Simulation summary

compound, symmetry, system, theory, remark, result
MgSmZn, P-62m, -, PET-OMat-S (machine-learned potential), -, volume per atom 23.7 Å^3/atom
BaMgHg2Al2, P-3m1, -, HSE06 hybrid DFT, -, E_f -0.30 eV per atom
Cs4BeSb2, "R-3m, #166", -, GGA-PBEsol, -, softest optical mode frequency at q = 0 (negative if unstable) 24.76 cm-1; direction-averaged optical dielectric constant 5.203; directionally averaged long-wavelength refractive index 2.281
Hg4S3Te, "Pmn21, #31", -, PET-OMat-S (machine-learned potential), -, volume per atom 29.3 Å^3/atom
Hf2NbC2N, "I4mm, #107", -, AM05, -, theoretical E_gap 0.00 eV
RbCsZn2AsP, C2/m, -, r2SCAN+D3(BJ), doubtful: it includes the strain energy of another functional's geometry, E_f -0.55 eV per atom
TaMoSi2P2, "P4mm, #99", -, HSE06 hybrid DFT, doubtful: it includes the strain energy of another functional's geometry, E_f -0.54 eV per atom
Rb2YScSe4, "P2/m, #10", -1.2% strain applied along the [001] axis, r2SCAN meta-GGA, -, low-frequency dielectric constant 12.8